Computed values

[r2SCAN meta-GGA] Ca2Pd5Zn12 (R-3m): mean Bader basin volume (Ca) = 14.2 Å³, mean Bader basin volume (Pd) = 17.8 Å³, mean Bader basin volume (Zn) = 16.0 Å³
[r2SCAN meta-GGA] Ta2Pd3Se8 (Pbam): mean Bader basin volume (Pd) = 17.9 Å³, mean Bader basin volume (Ta) = 13.0 Å³, mean Bader basin volume (Se) = 28.2 Å³
[r2SCAN meta-GGA] Zr3TiZn2 (Cmmm): mean Bader basin volume (Zr) = 18.7 Å³, mean Bader basin volume (Ti) = 16.4 Å³, mean Bader basin volume (Zn) = 21.4 Å³
[r2SCAN meta-GGA] Nb6CrGa2 (P-62m): mean Bader basin volume (Nb) = 16.7 Å³, mean Bader basin volume (Cr) = 15.2 Å³, mean Bader basin volume (Ga) = 18.0 Å³
[r2SCAN meta-GGA] Ti2VSe4 (C2/m): mean Bader basin volume (Ti) = 10.3 Å³, mean Bader basin volume (V) = 11.4 Å³, mean Bader basin volume (Se) = 26.9 Å³
[r2SCAN meta-GGA] CoIr4Ga3 (I4/mmm): mean Bader basin volume (Co) = 9.6 Å³, mean Bader basin volume (Ir) = 17.6 Å³, mean Bader basin volume (Ga) = 9.6 Å³
[r2SCAN meta-GGA] Hf2ZrTiN4 (P2/m): mean Bader basin volume (Hf) = 10.7 Å³, mean Bader basin volume (Zr) = 11.2 Å³, mean Bader basin volume (Ti) = 8.8 Å³, mean Bader basin volume (N) = 12.2 Å³
[r2SCAN+U+rVV10] Li2TlMnCl6 (P-1): mean Bader basin volume (Li) = 3.5 Å³, mean Bader basin volume (Tl) = 32.9 Å³, mean Bader basin volume (Mn) = 9.5 Å³, mean Bader basin volume (Cl) = 30.0 Å³
[r2SCAN meta-GGA] MgCu4Zn3 (P4/mmm): mean Bader basin volume (Mg) = 5.3 Å³, mean Bader basin volume (Cu) = 14.7 Å³, mean Bader basin volume (Zn) = 13.3 Å³
[r2SCAN meta-GGA] Tl3Mn2VSe6 (C2/m): mean Bader basin volume (Tl) = 27.9 Å³, mean Bader basin volume (Mn) = 11.7 Å³, mean Bader basin volume (V) = 11.2 Å³, mean Bader basin volume (Se) = 27.8 Å³
[r2SCAN meta-GGA] Cs2PaU3O12 (R-3m): mean Bader basin volume (Cs) = 41.9 Å³, mean Bader basin volume (Pa) = 15.8 Å³, mean Bader basin volume (U) = 14.6 Å³, mean Bader basin volume (O) = 17.2 Å³
[r2SCAN+U] Na4UMo4O16 (I4_1/a): mean Bader basin volume (Na) = 8.7 Å³, mean Bader basin volume (U) = 15.8 Å³, mean Bader basin volume (Mo) = 10.3 Å³, mean Bader basin volume (O) = 16.5 Å³
[r2SCAN meta-GGA] Nd2Ni12As7 (P-6): mean Bader basin volume (Nd) = 17.9 Å³, mean Bader basin volume (Ni) = 11.7 Å³, mean Bader basin volume (As) = 16.6 Å³
[r2SCAN meta-GGA] Sc3Ni20P6 (Fm-3m): mean Bader basin volume (Sc) = 10.1 Å³, mean Bader basin volume (Ni) = 11.7 Å³, mean Bader basin volume (P) = 12.2 Å³
[r2SCAN meta-GGA] Sc3Rh2Ag (P4/mmm): mean Bader basin volume (Sc) = 10.8 Å³, mean Bader basin volume (Rh) = 24.2 Å³, mean Bader basin volume (Ag) = 25.4 Å³
[r2SCAN+U+rVV10] UTiCl6 (C2/m): mean Bader basin volume (U) = 19.6 Å³, mean Bader basin volume (Ti) = 10.8 Å³, mean Bader basin volume (Cl) = 30.2 Å³